First-principles data

Within DFT (r2SCAN), NaNbWB6 [R3m] is found to have a resistivity at 300 K of a square wire 8 nm wide in r2SCAN of 46.6 μΩ cm. ScHfOs2 [Fm-3m] was studied in DFT (r2SCAN), where its resistivity at 300 K of a square wire 8 nm wide in r2SCAN equals 15.0 μΩ cm. Within DFT (r2SCAN), Rb2K5BH4 [I-4m2] is found to have a resistivity at 300 K of a square wire 8 nm wide in r2SCAN of 28.4 μΩ cm. Within DFT (r2SCAN), BaPd3Zn2 [P6/mmm] is found to have a resistivity at 300 K of a square wire 8 nm wide in r2SCAN of 10.4 μΩ cm. Ti2FeOs [Fm-3m] was studied in DFT (r2SCAN), where its resistivity at 300 K of a square wire 8 nm wide in r2SCAN equals 31.4 μΩ cm. Within DFT (r2SCAN), Th2B3C2 [Cmmm] is found to have a resistivity at 300 K of a square wire 8 nm wide in r2SCAN of 29.0 μΩ cm. Within DFT (r2SCAN), L12 YPt3 [Pm-3m] is found to have a resistivity at 300 K of a square wire 8 nm wide in r2SCAN of 25.9 μΩ cm. Sc2TlC [R-3m] was studied in DFT (r2SCAN), where its resistivity at 300 K of a square wire 8 nm wide in r2SCAN equals 24.1 μΩ cm.